DFT results

| crystal | symmetry | case | method | result | observed |
|---|---|---|---|---|---|
| Sn4SrCs2 | R3m | - | GGA-PBE | formation energy per atom -0.35 eV/atom | - |
| AlNi2Na3O6 | C2/m | - | r²SCAN+U | ρ_calc 4.42 g/cm³; energy above the lowest-energy combination of other phases 11 meV atom⁻¹ | - |
| Li2BrCl3 | R-3m | - | r²SCAN | ρ_calc 2.59 g/cm³; energy above the lowest-energy combination of other phases 31 meV atom⁻¹; cohesive energy 2.77 eV/atom | - |
| ZrCuCsSe3 | Cmcm | - | GGA-PBE | ρ_calc 5.27 g/cm³; cohesive energy 4.20 eV/atom | - |
| SnBa4SbI | Imma | - | r²SCAN+rVV10 | ρ_calc 3.85 g/cm³; energy above the lowest-energy combination of other phases 189 meV atom⁻¹; cohesive energy 3.48 eV/atom | - |
| IrO2H | Pmn2_1 | - | HSE06 | theoretical E_g (direct) 3.46 eV | - |
| CsGeBr3 | Ama2 | - | r²SCAN+rVV10 | cell volume per atom 37.6 Å^3/atom | - |
| CeThN3 | C2/m | - | r²SCAN | ρ_calc 8.86 g/cm³; energy above the lowest-energy combination of other phases 63 meV atom⁻¹; cohesive energy 6.39 eV/atom | - |
| Fe2PrSiC | Cmcm | no spin | GGA-PBE | shear modulus 87 GPa; E 221 GPa | - |
| Sb2O3 | I4_1cd | - | r²SCAN+rVV10 | ρ_calc 4.53 g/cm³; energy above the lowest-energy combination of other phases 123 meV atom⁻¹; cohesive energy 4.15 eV/atom | Sb2O3 (phase not stated): density = 5.76 g/cm³, cohesive energy = 4.14 eV per atom (heats of formation) |
| AlVO4 | P-1 | no spin | r²SCAN | theoretical E_g (direct) 2.42 eV | - |
| BiZnZr | P4/nmm | - | r²SCAN | formation energy per atom -0.11 eV/atom | - |